CeB₅C [P4mm] by GGA-PBE => formation enthalpy -0.32 eV/atom
NbCrP8 [C2] by AM05 => formation enthalpy -0.37 eV/atom
Ge2Sb2SeTe4 [Cm] by PET-OMat-S (machine-learned potential) => formation enthalpy -0.10 eV/atom
KSbCuO₃ [Imm2] by r²SCAN => formation enthalpy -0.94 eV/atom
ThSb [Pm-3m] by r²SCAN => formation enthalpy -0.92 eV/atom
Co₂Tc₂O₇ [I4₁/amd] by PBE+U => formation enthalpy -1.55 eV/atom
α-NaAlO2 [R-3m] by r2SCAN+D4 => formation enthalpy -2.82 eV/atom [measured: NaAlO2 (Pna21): formation enthalpy -273 kcal/mol (298 K)]
CsNaMnH6 [F-43m] by GGA-PBE => formation enthalpy -0.02 eV/atom
EuBaHfTiO₆ [F-43m] by GGA-PBE => formation enthalpy -3.24 eV/atom
GeSi₃O₈ [P312] by SevenNet-l3i5 (machine-learned potential) => formation enthalpy -2.49 eV/atom
NaBiO₂ [P4mm] by GGA-PBEsol (remark: doubtful: it includes the strain energy of another functional's geometry) => formation enthalpy -1.26 eV/atom
Cu₂S (cuprous sulfide) [Cmcm] by SevenNet-l3i5 (machine-learned potential) => formation enthalpy -0.14 eV/atom [measured: Cu2S (chalcocite, P21/c): formation enthalpy -79.5 kJ/mol (298.15 K)]